SOGGA11 run on hexagonal LiBa2AgP2 (#187) (remark: without LO-TO splitting) finished: highest Γ-point phonon frequency = 346 cm^-1
DFT (r2SCAN) run on Pd6NiIn2 (C2/m) finished: volume per atom = 15.6 Å³/atom
PET-OMat-S (machine-learned potential) run on hexagonal Nb3MnSi2Sn2 (#187) finished: volume per atom = 18.5 Å³/atom
r2SCAN+D3(BJ) run on TiSn2Se3S3 (R3) finished: formation energy from the elements = -0.75 eV per atom
DFT (r2SCAN) run on rhombohedral CaZrNi2Sb2 (#160) finished: formation energy from the elements = -0.81 eV per atom
DFT (r2SCAN) run on tetragonal PbHg3Te4 (#121) finished: hole conductivity effective mass (directional harmonic mean) = 0.724 mₑ
DFT-PBEsol run on tetragonal IrRuNi4Al6 (#107) finished: min. optical phonon freq. at Γ (imag. as negative) = 116.7 cm^-1
hybrid DFT (HSE06) run on orthorhombic Ca2BiScS5 (#36), external pressure of 6 GPa finished: computed minimum direct band gap = 2.816 eV
DFT-PBEsol run on Ti3MoRu3Co (P4mm), +2% biaxial strain in the (100) plane finished: volume per atom = 14.2 Å³/atom
HSEsol run on ordered ZrS1.5Se0.5, nanosheet finished: ionisation energy = 6.72 eV
WC run on titanium trichloride (TiCl3), nanosheet, +1% uniaxial strain along the shortest lattice vector finished: D(E) averaged from about 0.2 eV below to about 0.2 eV above E_F = 0.834 states/eV per atom, spin polarization near the Fermi level = 99.72 %, maximum site-projected spin moment = 0.761 μB
DFT-PBEsol run on monoclinic MgTe2O5 (#15) finished: mean distance between the magnesium site and the 6 closest atoms = 2.115 Å
optPBE-vdW run on tetragonal Sr2TiNbO6 (#87) finished: D(E) averaged from about 0.2 eV below to about 0.2 eV above E_F = 0.233 states/eV per atom
SevenNet-0 (machine-learned potential) run on monoclinic Mg2Au3Ag4 (#12), external pressure of 10 GPa finished: volume per atom = 16.6 Å³/atom
DFT-PBEsol run on Ba3SeO6 (R-3) finished: min. optical phonon freq. at Γ (imag. as negative) = 60.75 cm^-1
vdW-DF3-opt1 run on tetragonal GeSb2S4 (#119) finished: volume per atom = 22.8 Å³/atom
BEEF-vdW run on Au5In2Sn2 (P-3m1), at 0.5 GPa finished: volume per atom = 23.8 Å³/atom
DFT (r2SCAN) run on MoReS4, nanosheet, in-plane ε_xx = ε_yy = +1.5% finished: work function Φ = 4.43 eV
DFT (r2SCAN) run on AgBi3S5 (C2/m), +3% biaxial strain in the (100) plane (remark: doubtful) finished: hole conductivity effective mass (directional harmonic mean) = 0.735 mₑ
DFT (r2SCAN) run on orthorhombic RhInCu2 (#25) finished: volumetric mass density = 9.907 g/cm3, average nearest-neighbor distance = 2.613 Å, lattice parameter a = 2.856 Å, cell parameter along the b axis = 8.540 Å, c = 4.739 Å, mean distance between the indium site and the 12 closest atoms = 2.757 Å
hybrid DFT (HSE06) run on triclinic C10H14FeN4O12 (#2) finished: computed band gap E_g = 1.84 eV
DFT-PBEsol run on Mg2Zn2SSe3 (P-421m) finished: median of the energy distribution of optical transitions = 5.694 eV
HSE12 run on TaMnPd6 (P4/mmm), at 10 GPa finished: S-wave velocity of the polycrystalline material = 2.896 km/s, Θ_D (elastic) = 395.9 K
hybrid DFT (HSE06) run on Zr2OsSi2 (C2/m) finished: D(E) averaged from about 0.2 eV below to about 0.2 eV above E_F = 0.243 states/eV per atom, arithmetic mean of the Voigt and Reuss shear moduli = 112.9 GPa, modulus of elasticity (Hill average) = 280.9 GPa, isotropic Poisson ratio (VRH) = 0.244, longitudinal sound velocity v_l (polycrystalline) = 6.291 km/s, S-wave velocity of the polycrystalline material = 3.659 km/s